First-principles data

chalcopyrite CuAlSe2 [I-42d, #122] by PET-OMat-S+D3(BJ) (machine-learned potential) → formation energy -0.57 eV per atom
CaTiF6 [Fm-3m, #225], +2% strain applied along the [110] axis by PBEsol (remark: without LO-TO splitting) → highest zone-center phonon 639 cm⁻¹
Pb3HgSe2Te2 [P3m1] by r²SCAN (remark: without LO-TO splitting) → highest zone-center phonon 157 cm⁻¹
Pb2SnS3 [Pmmn] by r²SCAN → theoretical band gap 0.79 eV
MgHgZnSe3 [P3m1, #156], -1% biaxial strain parallel to (11-20) by r²SCAN → energy relative to the unstrained cell 1.390 meV/atom, mean in-plane stress, positive in tension -0.854 GPa
BaPbBiTaO6 [Cm, #8] by SCAN+rVV10 → formation energy -2.36 eV per atom
PtAgCu2 [P4mm, #99] by PBEsol → density 13.16 g/cm³, mean distance to the nearest neighbour 2.540 Å, lattice constant a 2.795 Å, mean distance from the Pt site to its 12 nearest neighbours 2.739 Å
Na2SrSiO4 [I-42m, #121] by SOGGA11 (remark: doubtful: it relaxed to a cell whose proportions differ from the given one's by over 8%) → electron effective mass 0.55 electron masses
Ba3S2Se [P-3m1], on the lattice of Pb3S2Se by B3LYP → theoretical band gap 3.00 eV
SnWS2Se2 [P-6m2, #187] by r2SCAN+rVV10 → lowest optical phonon at the zone centre (negative if imaginary) -43.04 cm⁻¹
HfNbMo2 [Fm-3m, #225] by SevenNet-0 (machine-learned potential) → formation energy -0.20 eV per atom
Sc2HfAu [P4/mmm, #123], lattice fixed to that of Sc2HfCu by PBEsol → lowest optical phonon at the zone centre (negative if imaginary) 86.34 cm⁻¹
BaRh2GaAs [I4mm, #107] by SevenNet-0 (machine-learned potential) → formation energy -0.77 eV per atom
ZrTiGe [P4/nmm, #129] by r²SCAN → density of states within about 0.4 eV of the Fermi level 0.771 states/eV per atom, highest zone-centre vibration of the computed cell 328.7 cm⁻¹
TlMnF6 [R-3, #148] by r²SCAN (remark: doubtful: two programs disagree under PBEsol) → volume 14.5 Å³ per atom
Rb2PtP2 [Cmcm, #63] by LDA → theoretical band gap 0.47 eV